{"formula": "Mo2CrNbC2N2", "sg": "P-3m1", "case": "uniaxial strain ∥ [11-20]: +1.5%", "xc": "DFT (r2SCAN)", "electronic DOS in a window of about ±0.4 eV centered on the Fermi energy [states/eV per atom]": 0.396, "elastic strain energy [meV per atom]": 3.256, "axial stress under uniaxial loading (tensile positive) [GPa]": 7.005}
{"formula": "HgIn4Te3", "sg": "Pmmm", "xc": "DFT-PBEsol", "electronic DOS in a window of about ±0.4 eV centered on the Fermi energy [states/eV per atom]": 0.436}
{"formula": "Nb6Cr5Ni", "sg": "Immm", "xc": "hybrid DFT (HSE06)", "electronic DOS in a window of about ±0.4 eV centered on the Fermi energy [states/eV per atom]": 0.619}
{"formula": "Pt3PdSi4", "sg": "P-1", "case": "uniaxial strain ∥ [100]: -4.5%", "xc": "DFT-PBEsol", "electronic DOS in a window of about ±0.4 eV centered on the Fermi energy [states/eV per atom]": 0.255, "elastic strain energy [meV per atom]": 20.87, "axial stress under uniaxial loading (tensile positive) [GPa]": -10.21}
{"formula": "Ge3Si2C", "sg": "P3m1", "xc": "DFT-PBEsol", "electronic DOS in a window of about ±0.4 eV centered on the Fermi energy [states/eV per atom]": 0.161}
{"formula": "Al2Ir2Fe2MnTi", "sg": "I-4", "xc": "DFT-PBEsol", "electronic DOS in a window of about ±0.4 eV centered on the Fermi energy [states/eV per atom]": 0.586, "spin polarisation near the Fermi level [%]": 63.33, "largest local spin magnetic moment μ_spin [μ_B]": 2.846, "energy relative to the P-4m2 ordering with 100% unlike pairs [meV per atom]": 43.74}
{"formula": "NiPd2", "sg": "Pnma", "case": "non-spin-polarized", "xc": "DFT (r2SCAN)", "electronic DOS in a window of about ±0.4 eV centered on the Fermi energy [states/eV per atom]": 1.933, "E − E(FM start) [meV per Ni atom]": 234.8}
{"formula": "Pb4Pt4PdNi3", "sg": "I4mm", "xc": "TM", "electronic DOS in a window of about ±0.4 eV centered on the Fermi energy [states/eV per atom]": 0.782}
{"formula": "TaPtSi", "sg": "Pnma", "case": "+1.5% biaxial strain in the (001) plane, other dimensions held", "xc": "DFT (r2SCAN)", "electronic DOS in a window of about ±0.4 eV centered on the Fermi energy [states/eV per atom]": 0.486, "mean in-plane stress σ_∥ (positive = tensile) [GPa]": 7.367}
{"formula": "Au3CuNi2Pt6Rh4", "sg": "P1", "xc": "DFT-PBEsol", "electronic DOS in a window of about ±0.4 eV centered on the Fermi energy [states/eV per atom]": 1.332, "spin polarisation near the Fermi level [%]": -5.44, "largest local spin magnetic moment μ_spin [μ_B]": 0.536}
{"formula": "ordered In2Se0.5S0.5", "sg": "P-3m1", "xc": "optPBE-vdW", "electronic DOS in a window of about ±0.4 eV centered on the Fermi energy [states/eV per atom]": 0.288}
{"formula": "La4CoBi2", "sg": "P21/m", "xc": "DFT (r2SCAN)", "electronic DOS in a window of about ±0.4 eV centered on the Fermi energy [states/eV per atom]": 0.743, "energy per atom referenced to the I4/mmm structure [meV per atom]": 75.51}
{"formula": "PbRuO3", "sg": "Pnma", "case": "at 8 GPa", "xc": "DFT-PBEsol", "electronic DOS in a window of about ±0.4 eV centered on the Fermi energy [states/eV per atom]": 0.701}
{"formula": "InRhCa", "sg": "Pnma", "xc": "vdW-DF-cx", "electronic DOS in a window of about ±0.4 eV centered on the Fermi energy [states/eV per atom]": 0.503}
{"formula": "SnAlRu3Y", "sg": "P6_3/mmc", "xc": "DFT (LDA)", "electronic DOS in a window of about ±0.4 eV centered on the Fermi energy [states/eV per atom]": 1.164, "energy relative to the ordered P-6m2 structure [meV per atom]": 26.25}
{"formula": "ReMoNb2Se8", "sg": "P3m1", "case": "ε_biax = -3% in the (0001) plane", "xc": "r2SCAN+rVV10", "electronic DOS in a window of about ±0.4 eV centered on the Fermi energy [states/eV per atom]": 0.551, "elastic strain energy [meV per atom]": 25.97, "mean in-plane stress σ_∥ (positive = tensile) [GPa]": -6.202}
{"formula": "CuRu9Fe2", "sg": "P4/mmm", "case": "in the Fe2Ni9Cu lattice", "xc": "mTASK", "electronic DOS in a window of about ±0.4 eV centered on the Fermi energy [states/eV per atom]": 0.813}
{"formula": "Al6Co5", "sg": "Immm", "case": "uniaxial strain ∥ [100]: -0.8%", "xc": "DFT (LDA)", "electronic DOS in a window of about ±0.4 eV centered on the Fermi energy [states/eV per atom]": 0.477}
{"formula": "Ag8NbMn3", "sg": "P3m1", "case": "pressure: 10 GPa", "xc": "SOGGA", "electronic DOS in a window of about ±0.4 eV centered on the Fermi energy [states/eV per atom]": 0.749, "spin polarisation near the Fermi level [%]": -43.59, "largest local spin magnetic moment μ_spin [μ_B]": 4.037}
{"formula": "Cu2CdO3", "sg": "Pmmn", "case": "in the SrCu2O3 lattice", "xc": "DFT (r2SCAN)", "electronic DOS in a window of about ±0.4 eV centered on the Fermi energy [states/eV per atom]": 0.344}
{"formula": "CdSnAs2", "sg": "Ama2", "case": "+1.5% biaxial strain in the (001) plane", "xc": "DFT-PBEsol", "electronic DOS in a window of about ±0.4 eV centered on the Fermi energy [states/eV per atom]": 0.145, "elastic strain energy [meV per atom]": 2.122, "mean in-plane stress σ_∥ (positive = tensile) [GPa]": 0.824}
{"formula": "VNbN2", "sg": "Imm2", "xc": "DFT-PBEsol", "electronic DOS in a window of about ±0.4 eV centered on the Fermi energy [states/eV per atom]": 0.217}
{"formula": "W6Zr7O30", "sg": "P3", "case": "in the Ti7W6O30 lattice", "xc": "BLYP", "electronic DOS in a window of about ±0.4 eV centered on the Fermi energy [states/eV per atom]": 0.236}
{"formula": "Sn2AuPdAg2", "sg": "P4/nmm", "case": "in the Cu2PdAuSn2 lattice", "xc": "hybrid DFT (HSE06)", "electronic DOS in a window of about ±0.4 eV centered on the Fermi energy [states/eV per atom]": 0.259}